Simulation summary

Se3Ta in P21/m, for T = 600 K | r2SCAN+rVV10 | median speed of the phonons responsible for heat conduction along the hardest heat-flow direction: 1.1 km/s | median relaxation time of heat-carrying phonons along the lowest-κ direction: 39 ps
InS3Si in P-31m, for T = 300 K | r2SCAN+rVV10 | median speed of the phonons responsible for heat conduction along the hardest heat-flow direction: 1.8 km/s | median relaxation time of heat-carrying phonons along the lowest-κ direction: 52 ps
Y2PdO4 in Pbca, at 300 K | DFT (r2SCAN) | median group velocity of heat-carrying phonons along the direction of highest thermal conductivity: 2.4 km/s | median lifetime of phonons carrying heat along the best-conducting direction: 6.9 ps
BiAu3O6 in C2/m, at 600 K | DFT (r2SCAN) | median group velocity of heat-carrying phonons along the direction of highest thermal conductivity: 1.9 km/s | median lifetime of phonons carrying heat along the best-conducting direction: 2.1 ps
Bi2BrO4Tb in P4/mmm, for T = 600 K | DFT (r2SCAN) | median group velocity of heat-carrying phonons along the direction of highest thermal conductivity: 2.0 km/s | median lifetime of phonons carrying heat along the best-conducting direction: 7.1 ps
Cs2CdTe2 in Ibam, at 300 K | r2SCAN+rVV10 | median group velocity of heat-carrying phonons along the direction of highest thermal conductivity: 1.1 km/s | median lifetime of phonons carrying heat along the best-conducting direction: 7.2 ps
CuFeO3SSr2 in P4/nmm, for T = 300 K | DFT (r2SCAN) | median group velocity of heat-carrying phonons along the direction of highest thermal conductivity: 1.9 km/s | median lifetime of phonons carrying heat along the best-conducting direction: 2.0 ps
Al4CdP4Se in R3m, for T = 300 K | DFT (r2SCAN) | median group velocity of heat-carrying phonons along the direction of highest thermal conductivity: 2.5 km/s | median lifetime of phonons carrying heat along the best-conducting direction: 14 ps
α-V2O5 in Pmmn, at 600 K | r2SCAN+rVV10 | median speed of the phonons responsible for heat conduction along the hardest heat-flow direction: 2.1 km/s | median relaxation time of heat-carrying phonons along the lowest-κ direction: 1.0 ps
AlGaMnO4 in Cmcm, for T = 300 K | r2SCAN+U | median group velocity of heat-carrying phonons along the direction of highest thermal conductivity: 3.6 km/s | median lifetime of phonons carrying heat along the best-conducting direction: 8.1 ps
Ag3Ir2LiO6 in C2/m, for T = 300 K | DFT (r2SCAN) | median group velocity of heat-carrying phonons along the direction of highest thermal conductivity: 2.1 km/s | median lifetime of phonons carrying heat along the best-conducting direction: 9.8 ps
CdSe in P63/m, at 300 K | r2SCAN+rVV10 | median speed of the phonons responsible for heat conduction along the hardest heat-flow direction: 0.92 km/s | median relaxation time of heat-carrying phonons along the lowest-κ direction: 28 ps
PS2ScSe2 in P-1, for T = 600 K | r2SCAN+rVV10 | median group velocity of heat-carrying phonons along the direction of highest thermal conductivity: 1.8 km/s | median lifetime of phonons carrying heat along the best-conducting direction: 6.0 ps
HfS4Sn in P2/m, for T = 300 K | r2SCAN+rVV10 | median group velocity of heat-carrying phonons along the direction of highest thermal conductivity: 2.7 km/s | median lifetime of phonons carrying heat along the best-conducting direction: 12 ps
tetragonal TlInSe2 in I4/mcm, at 300 K | r2SCAN+rVV10 | median group velocity of heat-carrying phonons along the direction of highest thermal conductivity: 1.5 km/s | median lifetime of phonons carrying heat along the best-conducting direction: 2.1 ps
NiSO4 in P21/m, at 300 K | r2SCAN+U+rVV10 | median group velocity of heat-carrying phonons along the direction of highest thermal conductivity: 2.7 km/s | median lifetime of phonons carrying heat along the best-conducting direction: 6.4 ps
Y(CN2)F in P21/m, at 600 K | DFT (r2SCAN) | median speed of the phonons responsible for heat conduction along the hardest heat-flow direction: 2.1 km/s | median relaxation time of heat-carrying phonons along the lowest-κ direction: 3.1 ps
F8In2Mg in C2/m, for T = 300 K | DFT (r2SCAN) | median speed of the phonons responsible for heat conduction along the hardest heat-flow direction: 1.6 km/s | median relaxation time of heat-carrying phonons along the lowest-κ direction: 4.2 ps
AlCaInS4 in Cmcm, for T = 300 K | DFT (r2SCAN) | median speed of the phonons responsible for heat conduction along the hardest heat-flow direction: 2.1 km/s | median relaxation time of heat-carrying phonons along the lowest-κ direction: 14 ps
P2Se in P21/m, at 300 K | r2SCAN+rVV10 | median speed of the phonons responsible for heat conduction along the hardest heat-flow direction: 1.4 km/s | median relaxation time of heat-carrying phonons along the lowest-κ direction: 52 ps
Be2(BO3)(OH)·H2O in P1, for T = 300 K | r2SCAN+rVV10 | median speed of the phonons responsible for heat conduction along the hardest heat-flow direction: 2.5 km/s | median relaxation time of heat-carrying phonons along the lowest-κ direction: 7.7 ps
3R-MoTe2 in R3m, for T = 600 K | r2SCAN+rVV10 | median speed of the phonons responsible for heat conduction along the hardest heat-flow direction: 0.88 km/s | median relaxation time of heat-carrying phonons along the lowest-κ direction: 51 ps
FrLiPo in P4/nmm, for T = 300 K | r2SCAN+rVV10 | median speed of the phonons responsible for heat conduction along the hardest heat-flow direction: 0.67 km/s | median relaxation time of heat-carrying phonons along the lowest-κ direction: 14 ps
STi2 in Pnnm, for T = 300 K | DFT (r2SCAN) | median group velocity of heat-carrying phonons along the direction of highest thermal conductivity: 2.8 km/s | median lifetime of phonons carrying heat along the best-conducting direction: 9.1 ps